Computed values

When Mo2PdB3 (Cmcm, orthorhombic) is calculated with r2SCAN, the K_0 is 291 GPa.
We ran r2SCAN on NaTlF2 (P4/mmm, tetragonal) and found that its magnetic moment is 0.00 μB/atom.